dimerized Si(100)-(2×1), θ(H) = 1 ML, one H on every dimer atom, reaction Si-H* + Mn(EtCp)2 → Si-Mn(EtCp)* + EtCpH (ligand exchange on a hydrogen-ended surface), surface supercell of 1.18 nm² by rev-vdW-DF2//r2SCAN+rVV10 (remark: not checked against measurements; the gas's spin state is unsure; the path was followed in a higher electronic state) → product-complex energy relative to the separated reactants (products adsorbed, not yet desorbed) -1.29 eV